r²SCAN gives AgLaO$_{8}$SSe [P3m1, trigonal] (-2.4% (0001) biaxial strain) an energy relative to the unstrained structure of 6.617 meV per atom and a mean in-plane stress (negative in compression) of -2.713 GPa.
r²SCAN gives In3Ga4SbAs6 [Cm] (-1% biaxial strain in the (001) plane) an energy relative to the unstrained structure of 2.265 meV per atom and a mean in-plane stress (negative in compression) of -1.355 GPa.
MACE-MPA-0+D3(BJ) (machine-learned potential) predicts that MgGeO3 [P21/m] (+3% uniaxial strain along [010]) has an energy relative to the unstrained structure of 8.371 meV per atom and a uniaxial tensile stress (negative in compression) of 7.192 GPa.
EAM (force field) gives Mo$_{11}$W [Immm, orthorhombic] (shear strain of +5.4% between the [001] and [010] directions) an energy relative to the unstrained structure of 16.76 meV per atom and a shear stress of 6.388 GPa.
PET-MAD-S 1.6 (machine-learned potential) predicts that Ni$_{5}$Sc$_{4}$Zr [P4/mmm, tetragonal] (shear strain of +1.5% between the [001] and [100] directions) has an energy relative to the unstrained structure of 0.372 meV per atom and a shear stress of 0.524 GPa.
PBEsol predicts that AlGa$_{4}$InN$_{6}$ [Cmmm, orthorhombic] (+1.6% axial strain in the [001] direction) has an energy relative to the unstrained structure of 1.812 meV per atom and a uniaxial tensile stress (negative in compression) of 3.605 GPa.
PET-OMat-S+D3(BJ) (machine-learned potential) predicts that downeyite (selenium dioxide) (-3.6% axial strain in the [100] direction) has an energy relative to the unstrained structure of 1.031 meV per atom and a uniaxial tensile stress (negative in compression) of -0.733 GPa.
MACE-MPA-0 (machine-learned potential) gives GePdTi [Pnma, orthorhombic] (-1.5% (100) biaxial strain) an energy relative to the unstrained structure of 5.384 meV per atom and a mean in-plane stress (negative in compression) of -3.739 GPa.